DFT results

* wurtzite GaN, defect pair of a vacancy on the Ga sublattice and Sn at the Ga position, charge +1, spin 3/2, about Cs symmetry, nucleus: N with 3 Ga at 1.93 to 1.94 Å, with the most spin, mean of 2 alike: PBEsol on HSE06 geometries (remark: the ground state is unsure) isotropic hyperfine parameter A_iso of ¹⁴N 8.25 MHz, nitrogen-14 anisotropic hyperfine parameter (A∥ − a)/2 10.5 MHz, ¹⁴N nuclear quadrupole coupling constant 2.93 MHz, N↑ − N↓ in the atom's Voronoi cell 0.710 electrons